GGA-PBEsol run on NiAs-type VP (P63/mmc), (10-10) surface, 10.7 Å film finished: average nearest-neighbor distance = 2.339 Å, z_max − z_min of the slab's atomic positions = 9.845 Å, minimum nearest-neighbour distance = 2.291 Å
r²SCAN run on SrBiO2I (Cmcm), (100) surface, 5.9 Å film finished: VBM depth below vacuum = 6.56 eV
HSE06@PBE run on InGaN2 (Pmn2_1), (1 0 0) surface, 8.5-Å-thick slab finished: VBM depth below vacuum = 6.25 eV
GGA-PBEsol run on AgTaS3 (Pnma) finished: unit cell dimension a = 10.03 Å, b-axis lattice constant = 3.502 Å, lattice parameter c = 12.27 Å